With r2SCAN+rVV10, we obtain for Cs2PbBr4 (C2/m) (remark: doubtful: it includes the strain energy of another functional's geometry) an E_f of -1.81 eV/atom.
With DFT-HSE06, we obtain for NaS2Ti (P-3m1, trigonal) an E_f of -1.47 eV/atom.
Calculations on PtTe6VZr (Cm, monoclinic) with DFT-HSE06 (remark: doubtful: it includes the strain energy of another functional's geometry) yield an E_f of -0.67 eV/atom.
Calculations on CoNi2Al (P4/mmm) with DFT-HSE06 (remark: doubtful: it includes the strain energy of another functional's geometry) yield an E_f of -0.40 eV/atom.
With DFT-PBEsol, we obtain for F6HgRb2 (Fm-3m, cubic) an E_f of -1.78 eV/atom.
Calculations on AlCaCuS3 (Cmcm, orthorhombic) with DFT-PBEsol yield an E_f of -1.17 eV/atom.
Calculations on Ge2Zr (P4/nmm, tetragonal) with DFT-PBEsol yield an E_f of -0.45 eV/atom.
With DFT-HSE06, we obtain for Ag2GaIn6 (P-3m1, trigonal) (remark: doubtful: it includes the strain energy of another functional's geometry) an E_f of 0.04 eV/atom.
With BEEF-vdW, we obtain for Al2C2CrTi3 (P3m1, trigonal) an E_f of -0.58 eV/atom.
Calculations on BaF6V (R-3m, rhombohedral) with DFT-PBEsol yield an E_f of -3.27 eV/atom.
With PET-OMat-S (machine-learned potential), we obtain for Mo4Zr (I4/m, tetragonal) an E_f of -0.02 eV/atom.
With DFT-r2SCAN, we obtain for AlBaCa2 (Cmcm, orthorhombic) an E_f of -0.12 eV/atom.
Calculations on ZrCo5 (F-43m) with DFT-PBEsol yield an E_f of -0.15 eV/atom.
With DFT-PBEsol, we obtain for Co5Cr (Cmmm, orthorhombic) (remark: doubtful) an E_f of 0.04 eV/atom.
Calculations on Ru2P2SeS (P-1) (P-1 order with 64% unlike pairs) with PET-OMAD-S (machine-learned potential) yield an E_f of -0.61 eV/atom.
Calculations on Co5Mn3 (Pmm2, orthorhombic) with DFT-PBEsol yield an E_f of -0.02 eV/atom.
Calculations on BeGeHgSe4 (I-4, tetragonal) with DFT-PBEsol yield an E_f of -0.37 eV/atom.
Calculations on B2LaV2 (I4/mmm, tetragonal) with PET-OMat-S (machine-learned potential) yield an E_f of -0.14 eV/atom.
With DFT-r2SCAN, we obtain for Cu2Hf3PtZn3 (P-62m, hexagonal) an E_f of -0.42 eV/atom.
Calculations on CrCu3 (I4/mmm, tetragonal) with mBEEF (remark: not the ground state; doubtful: it includes the strain energy of another functional's geometry) yield an E_f of 0.13 eV/atom.
With vdW-DF-cx, we obtain for AlNaO6Zr2 (Pmm2, orthorhombic) (remark: doubtful: it includes the strain energy of another functional's geometry) an E_f of -2.98 eV/atom.
With DFT-PBEsol, we obtain for AuNiSn (I4/mmm, tetragonal) an E_f of -0.16 eV/atom.
Calculations on Mg2O7Sb2 (C2/m, monoclinic) with optB88-vdW yield an E_f of -1.96 eV/atom.
Calculations on LaCu3O4 (Pm-3n) with MACE-MPA-0 (machine-learned potential) yield an E_f of -1.55 eV/atom.